formula & space group & theory & result \\
\hline
TiNbCo2Cu & Pmc21 & r²SCAN & mean nearest-neighbour (NN) distance of niobium for a coordination number of 6 2.498 Å \\
molybdenum niobium vanadium selenide (Mo$_{2}$NbVSe$_{8}$) & Pmm2 & r²SCAN+D3(BJ) & mean nearest-neighbour (NN) distance of niobium for a coordination number of 6 2.573 Å \\
niobium vanadium oxide (NbVO$_{4}$) & Pmc2$_{1}$ & r²SCAN & mean nearest-neighbour (NN) distance of niobium for a coordination number of 6 1.995 Å \\
foordite (Nb$_{2}$SnO$_{6}$) & - & HSE06 & mean nearest-neighbour (NN) distance of niobium for a coordination number of 6 2.005 Å \\
tantalum niobium silver fluoride (TaNbAgF$_{12}$) & P1 & r²SCAN+D3(BJ) & mean nearest-neighbour (NN) distance of niobium for a coordination number of 6 1.917 Å \\
strontium tantalum niobium oxide (Sr$_{4}$TaNb$_{3}$O$_{14}$) & Amm2 & r²SCAN & mean nearest-neighbour (NN) distance of niobium for a coordination number of 6 2.003 Å \\
HfTaNbWC$_{4}$ & Cm & r²SCAN & mean nearest-neighbour (NN) distance of niobium for a coordination number of 6 2.242 Å; mean nearest-neighbour (NN) distance of tantalum for a coordination number of 6 2.231 Å \\
TaNbMoWSe8 & Pm & r²SCAN+D3(BJ) & mean nearest-neighbour (NN) distance of niobium for a coordination number of 6 2.583 Å; mean nearest-neighbour (NN) distance of tantalum for a coordination number of 6 2.573 Å \\
FeTaNbS6 & P1 & HSE06+D3 & mean nearest-neighbour (NN) distance of niobium for a coordination number of 6 2.420 Å \\
yttrium tantalum niobium selenide (Y$_{2}$TaNbSe$_{8}$) & C2 & r²SCAN & mean nearest-neighbour (NN) distance of niobium for a coordination number of 6 2.602 Å; mean nearest-neighbour (NN) distance of tantalum for a coordination number of 6 2.589 Å \\
hafnium niobium tungsten carbide (HfNb$_{2}$WC$_{4}$) & Cm & r²SCAN & mean nearest-neighbour (NN) distance of niobium for a coordination number of 6 2.244 Å \\
intermetallic Ta$_{4}$Mn$_{5}$NbNi$_{2}$ & C2/m & r²SCAN & mean nearest-neighbour (NN) distance of niobium for a coordination number of 6 2.432 Å; mean nearest-neighbour (NN) distance of manganese for a coordination number of 6 2.408 Å \\